First-principles data

| crystal | symmetry | case | method | remark | result |
|---|---|---|---|---|---|
| Ba2YFe3O8 | P4/mmm | Br substituting for O (site 1 of 3), 6.25% Br | DFT (r2SCAN) | not the ground state | ⟨dNN⟩ (dopant site, 2-fold coordination) 2.681 angstrom; relative change in mean atomic volume 18.80 % |
| cubic perovskite strontium metasilicate | - | Se(O) defect, 1 out of 24 | DFT (r2SCAN) | - | ⟨dNN⟩ (dopant site, 2-fold coordination) 2.358 angstrom; relative change in mean atomic volume 11.02 % |
| BiIO2Ra | C2/c, No. 15 | F(O) defect, 1 out of 12 | hybrid DFT (HSE06) | doubtful: a label or description may not fit the structure that was computed | ⟨dNN⟩ (dopant site, 2-fold coordination) 2.511 angstrom |
| Cu2O2Sr | I41/amd, No. 141 | Cd(Cu) defect, 25% Cd-doped | DFT (r2SCAN) | doubtful | ⟨dNN⟩ (dopant site, 2-fold coordination) 2.294 angstrom |